r2SCAN run on Nb→Rh substitution (Nb in place of Rh) at the Σ3 (111)[11̄0] symmetric tilt GB in CsCl-structure RhAl, solute coverage of one atom per 0.61 nm² (remark: not checked against measurements; the fracture surfaces are metastable) finished: change in Griffith work of interfacial separation per solute atom (Rice-Wang, negative if embrittling), solute at the energetically preferred site on either fracture surface = -0.16 eV, change in the Griffith work of interfacial separation due to the solute (most stable site on either fracture surface) = -0.04 J/m^2, free-surface segregation energy ΔE_seg^FS in RhAl, relative to the solute on a substitutional bulk site, for the most stable site on either fracture surface (negative = segregation favored) = -1.77 eV